Calculated properties

Formula & Space group & System & Method & Remark & Result \\
\hline
Ni2AlO4 & I41/amd & Si substituting for Al, 1 in 4 & HSE06 & doubtful: the run may have ended in a false, metastable or unconverged electronic or spin state & density of states N(E) averaged over approximately EF ± 0.4 eV 0.186 states/eV per atom; largest single-site spin moment (m_max) 1.566 Bohr magnetons \\
Ti4Ir7Ge6 & Im-3m & neutral Ge-on-Ti antisite, 34-atom cell & HSE06 & doubtful: the average over energy may be far from the value at the Fermi level itself, and can even change the other way & density of states N(E) averaged over approximately EF ± 0.4 eV 0.190 states/eV per atom \\
Hf2VS4Te2 & - & neutral vanadium-on-Te antisite defect in a sheet, 27-site supercell & r2SCAN+D3(BJ) & - & density of states N(E) averaged over approximately EF ± 0.4 eV 0.259 states/eV per atom; spin polarisation in the vicinity of the Fermi level 77.64 %; total spin magnetic moment of the cell 10.55 Bohr magnetons; largest single-site spin moment (m_max) 2.899 Bohr magnetons \\
CaCuSn intermetallic & #157 & V_Ca^{0} defect, 27-site supercell & HSE06 & - & density of states N(E) averaged over approximately EF ± 0.4 eV 0.395 states/eV per atom \\
Zr4Ni7PdSb4 & Cmc21 & far pair & HSE12s & - & density of states N(E) averaged over approximately EF ± 0.4 eV 0.437 states/eV per atom \\
TiNb5Co6 intermetallic & #71 & - & BEEF-vdW & - & density of states N(E) averaged over approximately EF ± 0.4 eV 0.970 states/eV per atom \\
calcium rhodium gallium germanide (CaRh2GaGe) & #107 & V_Rh^{0} defect, 25-site supercell & EV93 & - & density of states N(E) averaged over approximately EF ± 0.4 eV 0.476 states/eV per atom \\
Sc2Rh4ZnSn intermetallic & #166 & - & LDA & - & density of states N(E) averaged over approximately EF ± 0.4 eV 0.339 states/eV per atom \\
Ta3Mo2 intermetallic & #139 & - & BLYP & - & density of states N(E) averaged over approximately EF ± 0.4 eV 0.903 states/eV per atom \\
LaIrPtGa2 intermetallic & #67 & Sn_Ga defect (5-fold site), 1/12 substitution & r²SCAN & - & density of states N(E) averaged over approximately EF ± 0.4 eV 0.506 states/eV per atom \\
Sc3Rh2Pt intermetallic & #123 & Ti_Sc defect (next to 4 Pt and 4 Rh), 16.7% Ti substitution & GGA-PBEsol & - & density of states N(E) averaged over approximately EF ± 0.4 eV 0.723 states/eV per atom \\
Ir14PtAl3 intermetallic & #65 & dopant pair: middle & r2SCAN+SOC & - & density of states N(E) averaged over approximately EF ± 0.4 eV 0.806 states/eV per atom \\
Au12Cu3Zn intermetallic & #123 & - & r2SCAN+SOC & - & density of states N(E) averaged over approximately EF ± 0.4 eV 0.288 states/eV per atom \\
Ti15WSn4C8P4 & P3m1 & - & GGA-PBEsol & - & density of states N(E) averaged over approximately EF ± 0.4 eV 0.379 states/eV per atom \\
Ir2CuZn5 intermetallic & #139 & - & HSE06 & doubtful & density of states N(E) averaged over approximately EF ± 0.4 eV 0.270 states/eV per atom \\
NiAgCu2Al6 intermetallic & #156 & Mn_Ni defect, 1/4 substitution & r²SCAN & - & density of states N(E) averaged over approximately EF ± 0.4 eV 0.219 states/eV per atom \\